{"formula": "Y4Hf3Ti3O18", "sg": "Cm", "xc": "r²SCAN+rVV10", "remark": "doubtful", "electron effective mass m* [m_0]": 1.25}